compound; symmetry; system; theory; hole deformation potential [eV]
gallium telluride (Ga2Te5); Cmc2_1, No. 36; -; strained cells' levels (r2SCAN, without spin-orbit coupling); 1.9
ordered Ga0.5Al0.5Te; R3m, No. 160; temperature: 600, bands: hse06, carriers: holes, doping: 19; strained cells' levels (r2SCAN, without spin-orbit coupling); 3.1
half-Heusler LuNiSb; -; -; strained cells' levels (r2SCAN, without spin-orbit coupling); 2.7
thallium lead lanthanum selenide (TlPb4LaSe6); I4_1/amd, No. 141; temperature: 600, bands: hse06, carriers: holes, doping: 19; strained cells' levels (r2SCAN, without spin-orbit coupling); 2.8
Au2InGaTe4; I-4; -; strained cells' levels (r2SCAN, without spin-orbit coupling); 2.4
magnesium niobium selenide (MgNb4Se8); F-43m, No. 216; temperature: 600, bands: hse06, carriers: holes, doping: 19; strained cells' levels (r2SCAN, without spin-orbit coupling); 0.9
CsNbMoTe4; Pbcm; temperature: 600, bands: hse06, carriers: holes, doping: 19; strained cells' levels (r2SCAN, without spin-orbit coupling); 1.0
silver zinc indium sulfide (Ag2ZnIn2S5); Cm, No. 8; -; strained cells' levels (r2SCAN, without spin-orbit coupling); 2.4
Cd5OS4; I-4m2; -; strained cells' levels (r2SCAN, without spin-orbit coupling); 1.3
lead sulfide (Pb4S7); C2, No. 5; temperature: 300, bands: hse06, carriers: holes, doping: 19; strained cells' levels (r2SCAN, without spin-orbit coupling); 2.8
In4S3; Pnnm; temperature: 600, bands: hse06, carriers: holes, doping: 19; strained cells' levels (r2SCAN, without spin-orbit coupling); 2.2
Sb2Te3; P6_3mc, No. 186; temperature: 600, bands: hse06, carriers: holes, doping: 19; strained cells' levels (r2SCAN, without spin-orbit coupling); 6.1
BaLaThCu3Sb4; Cc, No. 9; temperature: 300, bands: hse06, carriers: holes, doping: 19; strained cells' levels (r2SCAN, without spin-orbit coupling); 1.2
BeGeN2; P4_12_12, No. 92; -; strained cells' levels (r2SCAN, without spin-orbit coupling); 1.8
BaB2Se6; Cmce, No. 64; temperature: 300, bands: hse06, carriers: holes, doping: 19; strained cells' levels (r2SCAN, without spin-orbit coupling); 1.6
sodium magnesium niobium arsenide (NaMg3NbAs4); P-43m, No. 215; temperature: 600, bands: hse06, carriers: holes, doping: 19; strained cells' levels (r2SCAN, without spin-orbit coupling); 1.7